Computed values

tetragonal CoFePd3Ni3 (space group P4mm)
functional: r²SCAN
average volume per atom: 12.6 Å3/atom

monoclinic MgAs2P2 (space group P21/c)
functional: PBEsol
isotropic shear modulus μ (Hill approximation): 30.37 GPa
Young's modulus E in the Hill approximation: 76.59 GPa
highest Gamma-point phonon wavenumber of the calculated cell: 414.3 cm-1
enthalpy of mixing ΔH_mix from the P21/c end members MgP4 and MgAs4: 36.34 meV atom⁻¹
Poisson's ratio (Hill): 0.261
longitudinal wave speed cL in a polycrystal: 5.044 km/s

Pd3Sb2 (space group Ibam), (010) surface, 5.4 Å film
functional: r²SCAN
electron work function: 4.32 eV

orthorhombic Ti2PtAl3(1 0 0) slab (space group Cmmm), 9.5 Å film
functional: r²SCAN
⟨dNN⟩: 2.687 Å
film thickness t from the outermost nuclear positions: 7.699 Å
closest atom–atom distance: 2.546 Å

hexagonal MgIn2(10-10) slab (space group P-62m), 14.5 Å film
functional: PBEsol
remark: doubtful
density of states N(E) averaged over approximately EF ± 0.2 eV: 0.460 states/eV per atom

monoclinic Cu2HgSiTe3S (space group Cm)
functional: LDA
remark: doubtful: it includes the strain energy of another functional's geometry
enthalpy of mixing ΔH_mix from the I-42m end members Cu2HgSiTe4 and Cu2HgSiS4: 24.71 meV atom⁻¹

Y5RuAg4, (101) film, about 10 Å thick (on the ordered crystal's own axes)
functional: PBEsol
density of states N(E) averaged over approximately EF ± 0.2 eV: 0.890 states/eV per atom

orthorhombic MnFe4(0 1 0) slab (space group Fmmm), 7.8 Å film
functional: SevenNet-0 (machine-learned potential)
specific surface energy: 1.58 J/m2

trigonal Ir2BiO6(11-20) slab (space group P-31m), 5.3 Å film
functional: r²SCAN
remark: not the ground state
total magnetic moment per atom: 0.13 μ_B/atom

cubic V12Ge3As (space group Fm-3)
functional: rMS-RPBEl
remark: doubtful: it includes the strain energy of another functional's geometry
enthalpy of mixing ΔH_mix from the Pm-3n end members V3Ge and V3As: -3.160 meV atom⁻¹

TiAl3 (titanium trialuminide), thin (111)-oriented layer, about 11 Å thick, with Ir for the outermost Al
functional: HSE06
electron work function: 4.29 eV

Nb3CrAl2C2 (space group P3m1), (11-20) surface, 4.6 Å film
functional: PBEsol
specific surface energy: 2.74 J/m2